DFT-r2SCAN run on trigonal Au4ZnIn2Sn3 (#156) finished: plasma frequency = 6.07 eV, root mean square (RMS) electron velocity on the Fermi surface = 10.1 ×10⁵ m/s, ρλ = 13.8 ×10⁻¹⁶ Ω m², ħω_p,min = 3.80 eV, largest principal plasma frequency = 6.93 eV, ρ × λ (best axis) = 10.6 ×10⁻¹⁶ Ω m²
DFT-r2SCAN run on tetragonal Hf3CuZn2 (#123) finished: n(Hf 5d) per atom summed over filled states = 3.4, occupied Hf 5d band center relative to the Fermi level = -2.02 eV, n(Cu 3d) per atom summed over filled states = 9.6, occupied Cu 3d band center relative to the Fermi level = -3.44 eV, n(Zn 3d) per atom summed over filled states = 9.9, occupied Zn 3d band center relative to the Fermi level = -7.40 eV
DFT-r2SCAN run on cubic MoZn7 (#225) finished: imaginary part of the interband dielectric function at 3 eV = 27, imaginary part of the interband dielectric function at 5 eV = 7.8
DFT-r2SCAN run on Th2N2S (P-3m1) finished: electron effective mass for density of states calculations = 0.72 m0, conduction band effective density of states Nc at 300 K = 1.5e+19 cm⁻³, energy distance from the lowest conduction band to the next = 1.54 eV, hole mass = 1.0 m0, mdh* = 2.7 m0, effective density of states at the valence band edge at 300 K = 1.1e+20 cm⁻³